ωB97M(2)//PBE0-D3(BJ) run on gas-phase reaction PdMe2(PMe3)2 → PdMe(PMe3)2 + Me (remark: not checked against measurements) finished: enthalpy of bond dissociation at 298 K = 242.8 kJ mol⁻¹
CCSD(T)//PBE0-D3(BJ) run on the gas-phase reaction CoCl2(NCMe) → CoCl2 + MeCN, NCMe: acetonitrile finished: enthalpy of bond dissociation at 298 K = 82.5 kJ mol⁻¹
ωB97M-V//PBE0-D3(BJ) run on the gas-phase reaction AsH2(NEtMe) → AsH2 + NEtMe (remark: not checked against measurements) finished: enthalpy of bond dissociation at 298 K = 218.1 kJ mol⁻¹, Gibbs free energy of reaction at 298 K and 1 bar = 165 kJ mol⁻¹, Gibbs free energy of reaction at 500 K and 1 bar = 129 kJ mol⁻¹, Gibbs free energy of reaction at 700 K and 1 bar = 94 kJ mol⁻¹
r²SCAN-D4//PBE0-D3(BJ) run on the gas-phase reaction Ni(C2Me2)(CO)3 → Ni(CO)3 + butyne, C2Me2: 2-butyne, butyne: 2-butyne (remark: this method missed its lab check) finished: enthalpy of bond dissociation at 298 K = 75.8 kJ mol⁻¹
r²SCAN-D4//PBE0-D3(BJ) run on gas-phase reaction GeCl4(NMe3) → GeCl4 + NMe3 (remark: not checked against measurements) finished: enthalpy of bond dissociation at 298 K = 22.5 kJ mol⁻¹
ωB97M(2)//PBE0-D3(BJ) run on gas-phase reaction SnF4(NH3) → SnF4 + NH3 (remark: not checked against measurements) finished: enthalpy of bond dissociation at 298 K = 114.1 kJ mol⁻¹
r²SCAN-D4//PBE0-D3(BJ) run on the gas-phase reaction ZrCp2(OMe)2 → ZrCp2(OMe) + OMe (remark: not checked against measurements) finished: enthalpy of bond dissociation at 298 K = 372.6 kJ mol⁻¹
PBE0-D3(BJ) run on gas-phase reaction SbCl3(CO) → SbCl3 + CO (remark: not checked against measurements; a ligand is only loosely held) finished: enthalpy of bond dissociation at 298 K = 9.3 kJ mol⁻¹, ΔS(298 K, 1 bar) for the reaction = 107 J/(mol K)